DFT-PBEsol run on CaAuAs [P-6m2], +2.4% strain along the [1-100] axis, no transverse cell relaxation finished: electronic density of states near the Fermi level (within about 0.2 eV) = 0.293 states/eV per atom, average band velocity magnitude at E_F = 4.305 10⁵ m/s, strain energy per atom = 5.691 meV per atom, uniaxial normal stress (compression negative) = 3.347 GPa
SG4 run on AuVTe2 [R-3m], at 15 GPa finished: electronic density of states near the Fermi level (within about 0.2 eV) = 0.425 states/eV per atom
DFT-PBEsol run on CuNi2Se4 [C2/m], fixed CuFe2Se4 cell finished: electronic density of states near the Fermi level (within about 0.2 eV) = 0.621 states/eV per atom
DFT-r2SCAN run on TaMoRh8 [Cmmm], (001) biaxial strain, ε_∥ = +2%, ε_⊥ = 0 finished: electronic density of states near the Fermi level (within about 0.2 eV) = 1.090 states/eV per atom, strain energy per atom = 20.11 meV per atom, mean in-plane stress σ_∥ (positive = tensile) = 10.60 GPa